Formula  System  Functional  Remark  Fragmentation energy at 0 K [eV]
reaction SiBr₂I₂⁺(g, rearranged) → SiBr₂I⁺(g) + I(g)  -  ωB97M-V//ωB97X-D3(BJ)  not checked against measurements  0.96
reaction SbHCl⁺(g) → SbCl⁺(g) + H(g)  -  ωB97M-V//ωB97X-D3(BJ)  not checked against measurements  2.40
the gas-phase dissociation CHFClBr⁻ (in loosely held pieces) → CHFCl + Br⁻  -  ωB97M-V//ωB97X-D3(BJ)  not checked against measurements  0.49
dissociation of PdCl₂⁻ into PdCl⁻ and Cl in the gas phase  -  ωB97M-V//ωB97X-D3(BJ)  not checked against measurements  4.39
the gas-phase dissociation SiOClBr⁻ → SiOBr + Cl⁻  -  ωB97M-V//ωB97X-D3(BJ)  not checked against measurements  2.54
gas-phase dissociation Ta(iPr)F4⁻ → Ta(iPr)F3⁻ (rearranged) + F  -  ωB97M-V//ωB97X-D3(BJ)  not checked against measurements  5.84
gas-phase dissociation GaCl3(NHMe2)⁻ → GaCl2(NHMe2) + Cl⁻  -  ωB97M-V//ωB97X-D3(BJ)  not checked against measurements  1.56
the gas-phase dissociation SiF3(OAc)⁻ → SiF3⁻ + OAc  -  ωB97M-V//ωB97X-D3(BJ)  not checked against measurements  3.28
the gas-phase dissociation Mo(NtBu)Cl⁺ → Mo(NtBu) + Cl⁺  -  ωB97M-V//ωB97X-D3(BJ)  not checked against measurements; a ground state's spin is unsure  10.66
bond cleavage in isolated RuI(CO)⁻ giving RuI⁻ + CO  -  ωB97M-V//ωB97X-D3(BJ)  not checked against measurements  2.70
the gas-phase dissociation AlBr3(PMe3)⁺ → AlBr3 + PMe3⁺  -  ωB97M-V//ωB97X-D3(BJ)  not checked against measurements  0.34
breakup of the free negative ion IO⁻ into atomic oxygen and I⁻  -  ωB97M-V//ωB97X-D3(BJ)  not checked against measurements  1.56
the gas-phase dissociation Te(OH)(OiPr)⁻ → Te(OH)⁻ + OiPr  -  ωB97M-V//ωB97X-D3(BJ)  not checked against measurements  1.73
InCl₃(OH₂)⁺ → InCl₃⁺ + H₂O (gas phase)  -  ωB97M-V//ωB97X-D3(BJ)  not checked against measurements  1.50
gas-phase dissociation HfCl3(StBu)⁻ → HfCl3 + StBu⁻  -  ωB97M-V//ωB97X-D3(BJ)  not checked against measurements  3.01
gas-phase dissociation Ir(hfac)⁻ → Ir⁻ + hfac  hfac: hexafluoroacetylacetonato  ωB97M-V//ωB97X-D3(BJ)  not checked against measurements; spin-contaminated  3.71
bond cleavage in isolated CF₃NO⁻ giving CF₃⁻ + NO  parent molecule: trifluoronitrosomethane  ωB97M-V//ωB97X-D3(BJ)  not checked against measurements  1.69
gas-phase dissociation CuCp(NMe3)⁻ (in loosely held pieces) → Cu(NMe3) + Cp⁻  -  ωB97M-V//ωB97X-D3(BJ)  not checked against measurements; the ion is at best metastable; a dipole-bound anion wouldn't show in this basis  0.93
gas-phase dissociation GaH2Me⁻ → GaHMe + H⁻  -  ωB97M-V//ωB97X-D3(BJ)  not checked against measurements  2.70
gas-phase dissociation WPhCl5⁻ → WCl5⁻ + Ph  -  ωB97M-V//ωB97X-D3(BJ)  not checked against measurements; far from the other functionals  1.92
reaction SiH₃Br⁺(g) → SiH₂Br⁺(g) + H(g)  -  ωB97M-V//ωB97X-D3(BJ)  not checked against measurements  1.09
gas-phase dissociation P(vinyl)⁻ (rearranged) → P + C2H3⁻  -  ωB97M-V//ωB97X-D3(BJ)  not checked against measurements  3.75
gas-phase fragmentation of the GeCl₂I⁻ anion to I⁻ and neutral GeCl₂  -  ωB97M-V//ωB97X-D3(BJ)  not checked against measurements  1.57
gas-phase release of a singly charged hydrogen cation from C₂H₅F⁺ to form CH₂FCH₂  parent molecule: fluoroethane  ωB97M-V//ωB97X-D3(BJ)  not checked against measurements  6.47